tetragonal K3PdH5 in P4/mbm, neutral vacant H site (1-fold site), 36-site supercell | DFT (LDA) | net spin moment of the cell: 1 μB | largest spin moment on one atom: 0.299 μB
trigonal MoSSe in P3m1, Re dopant on a Mo site (next to 3 S and 3 Se), sublattice concentration 1/12 | r²SCAN+D3(BJ) (remark: doubtful) | net spin moment of the cell: 0.907 μB | largest spin moment on one atom: 0.341 μB
rhombohedral ScZn2BiO6 in R3, Au dopant on a Zn site (site 2 of 2), sublattice concentration 1/8 | vdW-DF-cx | net spin moment of the cell: 1 μB | largest spin moment on one atom: 0.453 μB
AsSeCl, neutral As-on-Se antisite in a sheet, 36-site supercell | DFT (LDA) (remark: doubtful) | net spin moment of the cell: 0.027 μB | largest spin moment on one atom: 0.004 μB
cubic double perovskite strontium aluminum niobate, Na dopant on an Al site, sublattice concentration 1/4 | DFT-r2SCAN | net spin moment of the cell: 2 μB | largest spin moment on one atom: 0.451 μB
monoclinic Sr4GeSeI2 in P2/m, neutral vacant I site (site 2 of 2), 32-site supercell | r²SCAN+D3(BJ)-ATM | net spin moment of the cell: 1 μB | largest spin moment on one atom: 0.034 μB
Al2BiSbO8 in Cmmm, Hg substituting for Al, 1 in 4 | DFT-PBEsol (remark: doubtful) | net spin moment of the cell: 0.024 μB | largest spin moment on one atom: 0.005 μB
BaTa2O6 in P-31m, Ru substituting for Ta, 25% Ru | DFT-r2SCAN | net spin moment of the cell: 3 μB | largest spin moment on one atom: 2.103 μB
orthorhombic NbVO5 in Pnma, P dopant on an O site (site 4 of 4), sublattice concentration 1/20 | r²SCAN+D3(BJ) | net spin moment of the cell: 1 μB | largest spin moment on one atom: 0.419 μB
monoclinic K2Sn2S5 in C2/c, Cl dopant on a S site (site 1 of 3), sublattice concentration 1/20 | DFT-PBEsol (remark: doubtful: the moment doesn't fit the electron count, so bands are partly filled on this k-mesh) | net spin moment of the cell: 0.889 μB | largest spin moment on one atom: 0.086 μB
CaF2-type platinum dialuminide, Fe dopant on a Pt site, sublattice concentration 1/16 | DFT-PBEsol (remark: doubtful) | net spin moment of the cell: 1.251 μB
monoclinic Fr2GeAs2 in C2/c, neutral Ge-on-As antisite, 30-site supercell | DFT-PBEsol | net spin moment of the cell: 1 μB | largest spin moment on one atom: 0.242 μB
CrSeI in P21/m, S substituting for Se, 1 in 8 | r²SCAN+SOC | net spin moment of the cell: 24.02 μB | largest spin moment on one atom: 3.226 μB | largest orbital moment on one atom, in size: 0.015 μB
rhombohedral Sc2VAlO6 in R3, Zn dopant on an Al site, sublattice concentration 1/4 | DFT-r2SCAN | net spin moment of the cell: 7 μB | largest spin moment on one atom: 1.586 μB
stibnite Sb2S3 in Pnma, Si substituting for Sb (3-fold site), 1 in 16 | r²SCAN+D3(BJ) | net spin moment of the cell: 1 μB | largest spin moment on one atom: 0.262 μB
LaF3 in P-3c1, O substituting for F (next to 6 F and 3 La), 1 in 54 | BEEF-vdW | net spin moment of the cell: 0.999 μB | largest spin moment on one atom: 0.722 μB
rhombohedral LiAg2BiCl6 in R3, neutral vacant Cl site (site 1 of 2), 30-site supercell | DFT-PBEsol | net spin moment of the cell: 1 μB | largest spin moment on one atom: 0.315 μB
hexagonal KMnCO3F in P-6c2, neutral vacant K site, 42-site supercell | r²SCAN+rVV10 (remark: not the ground state) | net spin moment of the cell: 29 μB | largest spin moment on one atom: 4.212 μB
monoclinic InAlN2 in Cm, neutral vacant In site (site 3 of 3), 32-site supercell | DFT (LDA) | net spin moment of the cell: 2.999 μB | largest spin moment on one atom: 0.823 μB
monoclinic LiO (lithium peroxide) in C2/m, Mg dopant on a Li site, dopant: Mg, 12.5% | DFT-PBEsol | net spin moment of the cell: 1 μB | largest spin moment on one atom: 0.426 μB
orthorhombic SrLaAgSTe2 in Cmcm, Bi dopant on a Te site, sublattice concentration 1/12 | mBEEF (remark: doubtful) | net spin moment of the cell: 0.997 μB | largest spin moment on one atom: 0.235 μB
pyrite platinum pernitride, Bi dopant on a Pt site, sublattice concentration 1/8 | DFT (LDA) (remark: doubtful) | net spin moment of the cell: 0.085 μB | largest spin moment on one atom: 0.007 μB
rhombohedral NaBa3SbO6 in R-3c, neutral Na-on-Ba antisite, 44-site supercell | DFT-PBEsol | net spin moment of the cell: 0.948 μB | largest spin moment on one atom: 0.057 μB
orthorhombic ScAlN2 in Pmm2, neutral vacant N site (site 6 of 6), 48-site supercell | r²SCAN-L (remark: doubtful) | net spin moment of the cell: 0.265 μB | largest spin moment on one atom: 0.024 μB